one Ne atom on free-standing pristine monolayer 1T-PtSe2 by rev-vdW-DF2 on r2SCAN+rVV10 geometries (remark: r2SCAN+rVV10 missed its lab check on the few such cases measured; bonds of the sheet break open; may not be converged; partly strain, at r2SCAN+rVV10's lattice constant) => saddle-point energy for passage through the sheet, referenced to the gas phase 5.38 eV, translocation barrier measured from the physisorption minimum 5.41 eV
one Ne atom on free-standing pristine monolayer 1H-MoS2 by r2SCAN+rVV10 (remark: r2SCAN+rVV10 missed its lab check on the few such cases measured) => saddle-point energy for passage through the sheet, referenced to the gas phase 8.08 eV, physisorption energy (negative if bound) -0.054 eV, energy in the potential well inside the pore with respect to the isolated gas species 8.04 eV, translocation barrier measured from the physisorption minimum 8.14 eV, overall permeation barrier measured from the well inside the opening 0.047 eV